First-principles data

Si: the Si(001) surface with 1 N and 3 H added, structure e96cd2; PBEsol; E − E$_{initial}$: -1.38 eV
HfO2: monoclinic HfO2 with 1 C, 1 N and 1 H added, and 1 O removed, structure 177e95; PBEsol; E − E$_{initial}$: -7.21 eV
GaN: GaN with 1 Mg and 1 Zn added, and 2 Ga and 1 N removed, structure 3d5b92; r²SCAN; E − E$_{initial}$: -0.99 eV
Ge: the Ge(001) surface with 3 P and 3 H added, structure ea8946; r²SCAN; E − E$_{initial}$: -0.03 eV
Ru: the Ru(0001) surface with 3 N and 2 H added, structure eebe3c; PBEsol; E − E$_{initial}$: -1.28 eV
InP: InP with 1 Mg, 1 P and 1 Zn added, and 2 In removed, in charge state −1, structure b64e3e; r²SCAN; E − E$_{initial}$: -0.49 eV
C: diamond with 4 H added, in charge state −1, structure dbb8d9; PBEsol; E − E$_{initial}$: 0.41 eV
Cu: the Cu(111) surface with 2 C and 2 O added, and 1 Cu removed, structure f94cdf; r²SCAN; E − E$_{initial}$: -0.17 eV